crystal & system & functional & remark & ¹⁷O quadrupole coupling C_Q (eQV_zz/h) [MHz] \\
\hline
InGaZnO₄ in a low-density amorphous state at 5.53 g/cm³ & O atom (bonded to 2 In and 1 Ga; 2.79 Å from the defect) at an O vacancy holding one H (charge +1; as H on metal; the missing O was bonded to 3 In and 1 Ga; nearest metals Ga at 1.9 Å, In at 2.2 Å, In at 2.4 Å, In at 2.6 Å and Zn at 3.3 Å) & HSE06 on r²SCAN geometries & such values missed their lab check; a learned potential made the glass; includes a lasting rearrangement of the glass; the sign means little, as η is near 1 & 4.59 \\